Formula	Space group	System	Functional	Result
zircon-type lutetium orthovanadate	-	-	G0W0 from r²SCAN, before the exciton	calculated G0W0 band gap without excitonic effects 5.15 eV
Li3UO4	I4/mmm	-	HSE	calculated smallest direct gap 3.66 eV
Ta2NbPd3	Pmma	(001) surface plane	r²SCAN	E_vac − EF 4.6 eV
HfTc2Sb	Fm-3m	-	r²SCAN+rVV10	E_f -0.4 eV atom⁻¹